r2SCAN meta-GGA run on InZr2N2 (P4/nmm, No. 129) finished: E_f = -1.48 eV/atom
r2SCAN meta-GGA run on Ir3Pb7 (Im-3m), no spin finished: E_f = 0.08 eV/atom